PBEsol predicts that Ni3PdSiGe3 [Pm] has an electronic density of states near the Fermi level (within about 0.4 eV) of 0.312 states/eV per atom and an excess enthalpy over a mechanical mixture of P21/m Pd4SiGe3 and P21/m Ni4SiGe3 of 18.51 meV per atom.
PBEsol predicts that the Mn_Cu defect in Cu (1-in-27 replacement) has an electronic density of states near the Fermi level (within about 0.4 eV) of 0.334 states/eV per atom, a spin polarisation in the vicinity of the Fermi level of -16.43 %, a net spin magnetization integrated over the cell of 3.613 μB and a maximum local spin moment of 3.365 μB.
PBEsol gives the V_W× defect in C15 HfW2 [Fd-3m] (calculated in a cell of 24 atoms) an electronic density of states near the Fermi level (within about 0.4 eV) of 0.684 states/eV per atom.
PBEsol gives Sb substituting for Mo in Ti2NbMoN4 [P-3m1] (1 in 4) an electronic density of states near the Fermi level (within about 0.4 eV) of 0.533 states/eV per atom.